Computed values

According to r²SCAN with spin–orbit coupling, p-type conduction in LaIr4B4 (P42/n) (remark: The undoped crystal's own electrons and holes change the coefficient by 10 μV/K or more up to 10²¹ per cm³ at 300 K, up to 10²¹ at 600 K and up to 10²¹ at 900 K, and the second set's often at heavier doping and lower temperature too. Those values, of which some even have their sign reversed, hang on the overlap, and on giving electrons and holes the same relaxation time. r2SCAN can close a real gap. HSE06 gives these bands no gap) has a thermopower at 900 K for a doping level of 1e+18 cm⁻³ of 13 μV/K, a thermopower at 900 K for a doping level of 1e+19 cm⁻³ of 13 μV/K, a thermopower at 900 K for a doping level of 1e+20 cm⁻³ of 13 μV/K and a thermopower at 900 K for a doping level of 1e+21 cm⁻³ of 14 μV/K.

At the r²SCAN+U level, BiMnWO6 (Cc) shows a vibrational contribution to the free energy at 50 K of 63 meV atom⁻¹, a vibrational contribution to the free energy at 100 K of 61 meV atom⁻¹, a vibrational contribution to the free energy at 200 K of 50 meV atom⁻¹, a vibrational contribution to the free energy at 298 K of 31 meV atom⁻¹, a vibrational contribution to the free energy at 600 K of -64 meV atom⁻¹ and a vibrational contribution to the free energy at 1000 K of -244 meV atom⁻¹.